r2SCAN, for the best-conducting or the mean polarisation gives IrTe5 (P-3m1, trigonal) (remark: above a zero of ε1 at 0.85 eV that is too damped to count) an energy of the lowest plasmon for the best-conducting or the mean polarisation of 18.39 eV.

PBEsol, for the best-conducting or the mean polarisation gives NiPt2Al6 (P-3m1) (wavelength: 532, thickness: 10) (remark: above a zero of ε1 at 2.71 eV that is too damped to count) an energy of the lowest plasmon for the best-conducting or the mean polarisation of 17.12 eV.

PBEsol, for the best-conducting or the mean polarisation predicts that Al6Pt2Pd (P-3m1, trigonal) (wavelength: 532, thickness: 10) has an energy of the lowest plasmon for the best-conducting or the mean polarisation of 2.80 eV.

r2SCAN, for the best-conducting or the mean polarisation predicts that NiBeSi (Pnma) (remark: above a zero of ε1 at 1.14 eV that is too damped to count) has an energy of the lowest plasmon for the best-conducting or the mean polarisation of 20.60 eV.

r2SCAN, for the best-conducting or the mean polarisation predicts that RuVO4 (Cmmm) (remark: above a zero of ε1 at 1.79 eV that is too damped to count) has an energy of the lowest plasmon for the best-conducting or the mean polarisation of 10.39 eV.

r2SCAN+rVV10, for the best-conducting or the mean polarisation predicts that Tm3As2S3 (I4/mmm) (remark: above a zero of ε1 at 2.32 eV that is too damped to count) has an energy of the lowest plasmon for the best-conducting or the mean polarisation of 18.79 eV.

r2SCAN, for the best-conducting or the mean polarisation gives Ga3Pd (P42/mnm, tetragonal) an energy of the lowest plasmon for the best-conducting or the mean polarisation of 13.58 eV.

r2SCAN+rVV10, for the best-conducting or the mean polarisation predicts that Tl3TaS2 (P-6m2) (remark: above a zero of ε1 at 4.67 eV that is too damped to count) has an energy of the lowest plasmon for the best-conducting or the mean polarisation of 10.46 eV.